## TlF [Pm-3m]
r²SCAN results
calculated smallest direct gap: 2.196 eV

## HAlO2 [Pmn21, no. 31]
HSE06@PBE results
calculated smallest direct gap: 7.525 eV